When interstitial Mg in C in Fd-3m (charge -2, no free-carrier scattering, 1e20 defects/cm³) is calculated with HSE06 (partly with r2SCAN force constants) + T-matrix and Boltzmann transport (remark: the same calculation in r2SCAN missed its lab check on dopants that give free carriers; from a small supercell, whose images affect the defect strongly), the κ_L at 200 K is 985 W/(m K), the κ_L at 400 K is 391 W/(m K) and the κ_L at 600 K is 329 W/(m K).

When adsorbed HBr on the silicon-terminated (210) surface of HfSi (indexed with b < c < a) is calculated with RPBE//rev-vdW-DF2 (remark: the same calculation in rev-vdW-DF2 missed its lab check on binding energies), the G_ads (harmonic), 10 Pa, 200 °C is 0.88 eV, the G_ads (harmonic), 10 Pa, 300 °C is 1.09 eV and the G_ads (harmonic), 10 Pa, 400 °C is 1.30 eV.

We ran r2SCAN+rVV10 on the (111) surface of CoSi2, terminated by a Si-Co-Si trilayer and initially bare, after adsorbing 0.9 Br per square nanometre (1.10 nm² cell) (remark: from a provisional projection) and found that its initial-state average ICOHP of the back bonds to Si left unbroken, for surface Co that gains 1 added Br neighbors is -2.06 eV and its bond-averaged ICOHP for intact back bonds from surface Co with 1 added Br to neighboring Si, after modification is -1.81 eV.

When the reaction Na-O + NH3 → Na-NH2 + H-O of one molecule with one Na-O bond in Na2Si2O5 glass (at one 2.24 Å bond picked as typical, with the attacked Na bonded to 5 O, and the leaving O to 1 Si and 3 Na at angles of 86°, 116° and 120° to the bond) is calculated with r2SCAN on r2SCAN+rVV10 geometries (remark: barely checked against measurements; a learned potential made the glass; other bonds change too; probably about 0.2 eV too low, to judge by coupled cluster on molecules; the search is unsure in glasses with a metal; the attacked bond doesn't fully break; a higher saddle may lie on the way), the barrier to reaction from the molecule's energetically most favourable state beside the bond is 1.60 eV.

We ran r2SCAN+rVV10//rev-vdW-DF2 on CH2OH adsorbed on the Mo(321) surface at an ethylbenzene precoverage of 1.2 nm⁻² (1.67 nm² cell, PhEt: ethylbenzene) (remark: the same calculation in rev-vdW-DF2 missed its lab check on clean surfaces) and found that its E_f [CH4(g)/H2O(g)/H2(g) reference] is 0.34 eV.

When a single tungsten adatom on Cu(100) whose surface layer is a quarter Zn is calculated with RPBE (remark: the same calculation in r2SCAN+rVV10 missed its lab check on metal adatoms; the adatom is metastable, as it's lower once it enters or rearranges the surface; functionals disagree on its spin; the added element's arrangement is assumed), the energy change on adsorbing an isolated atom on the surface (negative if bound) is -2.895 eV.

We ran PBEsol on a 6-atom indium cluster adsorbed on the α-cristobalite SiO2(101) surface bearing 2.4 trimethylsiloxy and 2.4 OH groups per nm² (lowest form found, unreacted with the surface) (remark: the same calculation in r2SCAN+rVV10 missed its lab check; an atom lies within the surface; may include a change of the surface itself; includes the cost of raising sunken adatoms to the surface; rests on an intact structure that is metastable against reacting with the surface) and found that its energy to remove one atom from the cluster as an isolated adatom is 2.17 eV.

When the gas-phase protolysis Rh(EtCp)(chd) + HCOOH → Rh(HCOO)(chd) + EtCpH (EtCpH: 1-ethylcyclopentadiene, chd: 1,3-cyclohexadiene) is calculated with PBE0-D3(BJ)//ωB97X-D3(BJ) (remark: the same calculation in ωB97M-V missed its lab check on activation energies), the Δ‡H at 298 K (singlet PES, referenced to separated reactants) is 105.6 kJ mol⁻¹.